Task: estimate the r2SCAN meta-GGA result for Os3GaAlSi3 (P-1).
Answer: bulk modulus K 220 GPa

Task: estimate the r2SCAN meta-GGA result for K3Na2AlGe2S8 (P-1).
Answer: mass density 2.34 g/cm3, decomposition energy ΔEd (compound minus competing phases) 45 meV/atom and cohesive energy (E_coh) 3.61 eV atom⁻¹

Task: estimate the r2SCAN meta-GGA result for trigonal Ti₃RuOs₂ (P3̄m1).
Answer: ρ(300 K) for 8 nm × 8 nm wire from r2SCAN 28.8 μΩ-cm

Q: What does r2SCAN+U give for tetragonal LiFe₂CrRh₂O₈ (P4₃2₁2)?
A: The max. atomic moment is 3.73 μ_B, the μ0M is 0.56 T and the energy by which FM order is favored over the best competing order is -61 meV per magnetic atom.

Q: What does r2SCAN+rVV10 give for the (100) facet of monoclinic Zn₂Sn₂As₃P (C2)?
A: The specific surface energy is 0.9 J/m².

Q: What does r2SCAN+rVV10 give for the (20-21) surface of Ti3Ru3AsP2 (P-62m)?
A: The WF is 4.3 eV.

Task: estimate the r2SCAN meta-GGA result for cubic La₃Ga₃Cr₂O₁₂ (Ia3̄d).
Answer: shear elastic modulus 77 GPa and Young's modulus 200 GPa

Task: estimate the r2SCAN meta-GGA result for tetragonal Ti₅Si₃ (I4/mcm).
Answer: max. atomic moment 0.43 μ_B, μ0M 0.00 T, absolute value of the spin polarization at EF 0.00 % and energy by which FM order is favored over the best competing order -16.3 meV per magnetic atom

Task: estimate the r2SCAN meta-GGA result for the (221) facet of orthorhombic CdZnP₄ (C222₁).
Answer: specific surface energy 0.6 J/m²

Task: estimate the r2SCAN meta-GGA result for SrO2 (I4/mmm).
Answer: net spin moment 0.0 Bohr magnetons per atom

Q: What does r2SCAN meta-GGA give for the (211) facet of cubic RaF₂ (Fm3̄m)?
A: The specific surface energy is 0.5 J/m².

Q: What does Meep, on r2SCAN with the gap of HSE06 give for monoclinic SrLuNiH₅ (P2₁/m)?
A: The wire-grid PER at 193 nm is 40.5 dB and the wire-grid transmittance T at λ = 193 nm is 26 %.